crystal & system & method & remark & result \\
\hline
tetragonal P42/nmc ZrO2 containing 12.5 Al atoms per 100 cation sites and 3.12 compensating vacancies per 100 O sites (dopants successively filling adjacent cation sheets normal to the polar phase's [010] direction) & fully relaxed Zr28Al4O62 supercell & HSE06 on r2SCAN+rVV10 geometries & not checked against measurements & theoretical band gap (counting any defect levels) 5.52 eV \\
In-doped polar orthorhombic HfO2 (Pca2₁) with In on 6.25% of cation sites and charge-compensating vacancies on 1.56% of O sites & (111) film, +2% biaxial strain, one Hf30In2O63 SQS, lowest-barrier unconstrained switching path found, 32 f.u. & HSE06 on r2SCAN+rVV10 geometries & - & theoretical band gap (at the transition state) 5.14 eV \\
N-doped tetragonal (P42/nmc) Hf0.5Zr0.5O2 with N on 3.12% of anion sites and charge-compensating O vacancies on 1.56% of O sites & film constrained in plane to the (111) net of the polar phase, biaxially strained by 0%, own lowest-energy orientation, alloy modeled by one Hf16Zr16O61N2 SQS & r2SCAN+rVV10 & not checked against measurements & theoretical band gap (counting any defect levels) 4.16 eV \\
Ba-doped polar orthorhombic Hf0.5Zr0.5O2 (Pca2₁) with Ba on 3.12% of cation sites and charge-compensating vacancies on 1.56% of O sites & film constrained in plane to the (001) net of the polar phase, biaxially strained by -3%, own lowest-energy orientation, alloy modeled by one Zr16Hf15BaO63 SQS & HSE06 on r2SCAN+rVV10 geometries & not checked against measurements & theoretical band gap (counting any defect levels) 5.47 eV \\
layered hexagonal AlN co-doped with 8.33 cat% Ca and 8.33 cat% Hf, held flat & wz (0001) in-plane lattice, ε∥ = -3%, 1 SQS, Al40Ca4Hf4N48 & r2SCAN+rVV10 & the same calculation in HSE06 missed its lab check & theoretical band gap (counting any defect levels) 2.90 eV \\
polar orthorhombic (Pca21) ZrO2 with Pr on 6.25% of the cation sites and compensating vacancies on 1.56% of the O sites & stress-free, one quasi-random Zr30Pr2O63 cell, lowest unconstrained path found for polarization reversal in 32 formula units & HSE06 on r2SCAN+rVV10 geometries & 4f levels left out & theoretical band gap (at the transition state) 5.10 eV \\
Al0.67Sc0.33N in the flat-layer P6_3/mmc-type hexagonal structure (planarity imposed), 16.7% of cation sites occupied by Y & wz (0001) in-plane lattice, ε∥ = -2%, 1 SQS, Al24Sc16Y8N48 & HSE06 on r2SCAN+rVV10 geometries & this method missed its lab check & theoretical band gap (counting any defect levels) 2.03 eV \\
polar orthorhombic (Pca21) Hf0.5Zr0.5O2 with Mg on 3.12% of the cation sites and compensating vacancies on 1.56% of the O sites & clamped to the polar phase's (001) plane at +1% biaxial strain, in its own lowest orientation, one quasi-random Zr16Hf15MgO63 cell & r2SCAN+rVV10 & not checked against measurements & theoretical band gap (counting any defect levels) 4.11 eV \\
bilayer of GaSe-type GaInSe2 (Se-Ga-In-Se from the bottom) on SnSe2 in AbC BccB stacking & registry given bottom first, anions in caps, strained to a shared lattice constant a & rev-vdW-DF2 with spin-orbit coupling & not checked against measurements & theoretical band gap 0.42 eV \\
wurtzite AlN co-doped with Zn (16.7% of cation sites) and Hf (16.7% of cation sites) & (0001) film, -1% biaxial strain, one Al32Zn8Hf8N48 SQS, lowest-barrier unconstrained switching path found, 48 f.u. & HSE06 on r2SCAN+rVV10 geometries & - & theoretical band gap (at the transition state) 3.07 eV \\
rock salt ZnO with S on 4.17% of the anion sites & stress-free, Zn48O46S2 cell & DFT-PBEsol & the same calculation in HSE06 missed its lab check & theoretical band gap (counting any defect levels) 0.83 eV \\
antipolar orthorhombic (Pbca) HfO2 doped with 6.25 cat.% Er, charge-compensated by oxygen vacancies on 1.56% of the O sites & film constrained in plane to the (001) net of the polar phase, biaxially strained by 0%, own lowest-energy orientation, alloy modeled by one Hf30Er2O63 SQS & HSE06 on r2SCAN+rVV10 geometries & not checked against measurements; 4f levels left out & theoretical band gap (counting any defect levels) 5.52 eV \\